## AgNa₂LaI₆ (R3)
r2SCAN+D3(BJ) results
computed lowest direct band-gap energy E_dir: 3.183 eV

## Ga₃AlNAs₃ (Pmm2)
PBEsol0 results
cell volume per atom: 19.0 Å3/atom

## WMo₂O₈ (P-3m1), under biaxial strain of -3% in the (0001) plane
r2SCAN results
DOS within ~0.4 eV of EF: 0.246 states/eV per atom

## Ti₃IrCo₂ (P4/mmm)
PBEsol results
DOS within ~0.2 eV of EF: 1.115 states/eV per atom
DOS spin polarization near EF: 3.06 %
GH: 60.31 GPa
polycrystalline Young's modulus (Hill): 164.3 GPa
second-order elastic constant C11: 274.5 GPa
second-order elastic constant C12: 130.1 GPa

## FrRb₂TaO₄ (I-42m)
HISS results
computed lowest direct band-gap energy E_dir: 5.544 eV

## LaZr2Ir2 (I4/mmm), at 1 GPa
mBEEF results
DOS within ~0.2 eV of EF: 0.675 states/eV per atom

## GeSn2S6 (R-3)
HSE06+D3(BJ) results
cell volume per atom: 20.7 Å3/atom

## ordered Ge₂.₅Si₀.₅C (R3m)
PET-OMat-S (machine-learned potential) results
ΔHf: 0.50 eV per atom

## LuSbO₄ (I4₁/a)
HISS results
remark: doubtful: the cell is unstable against strain in DFT
bulk modulus: 161 GPa

## Ga₂S₂Te (I4₁md), +3% uniaxial strain parallel to [100]
N12 results
⟨ε∞⟩: 6.019
direction-averaged n(0): 2.453

## TiNbRu₄Al₂ (Pmm2)
r2SCAN results
cell volume per atom: 14.6 Å3/atom

## ScCuSe₂ (R-3m)
r2SCAN results
cell volume per atom: 25.0 Å3/atom